Simulation summary

Nb12Al13Co (space group Cm), close pair by r2SCAN+SOC (remark: doubtful: it includes the strain energy of another functional's geometry) => energy change ΔE on forming the pair from isolated defects 1.000 eV